At the MACE-MPA-0 (machine-learned potential) level, Mn6BSiGe (space group P-6) shows a Voigt–Reuss–Hill shear modulus of 87.24 GPa, a Hill-averaged Young's modulus of 215.5 GPa, a highest Gamma-point phonon wavenumber of the calculated cell of 624.8 cm⁻¹, a formation energy referenced to the P-62m phases of Mn6BGe2 and Mn6BSi2 of -1.092 meV atom⁻¹, a Poisson's ratio (Hill) of 0.235 and a speed of sound (longitudinal, polycrystalline) of 5.911 km s⁻¹.